Calculated properties

crystal	case	functional	remark	result
the gas-phase dissociative ionization e⁻ + GeH3(NHMe) → GeH3 + NHMe⁺ (rearranged) + 2 e⁻	-	B2GP-PLYP-D3(BJ)//ωB97X-D3(BJ)	not checked against measurements	thermochemical threshold energy at 0 K 9.24 eV
isolated system of one neutral hydrogen atom and one neutral silver atom	lowest-lying state found, rV(r)/(Z_1Z_2) in atomic units	scalar-relativistic r2SCAN	not checked against measurements	screening function (0.05 Å apart) 0.653; screening function (0.07 Å apart) 0.571; screening function (0.1 Å apart) 0.475; screening function (0.125 Å apart) 0.410; screening function (0.15 Å apart) 0.357; screening function (0.2 Å apart) 0.280